Cu3VPO8 in #2, random solid solution | r²SCAN | average volume per atom 11 Å³/atom
Nb0.278Ta0.722Si2 in #180, random solid solution | r²SCAN | average volume per atom 14 Å³/atom
Sn0.378Zn0.622S in #216, random solid solution | r²SCAN (remark: The cell didn't keep the structure that is given, since its atoms moved up to 2.1 Å from their sites, the atoms of one kind of site moved 0.29 Å together and it was strained by 4%, so its values are those of a distorted form) | average volume per atom 23 Å³/atom
Gd2TiSnO7 in #227, random solid solution | r²SCAN | average volume per atom 13 Å³/atom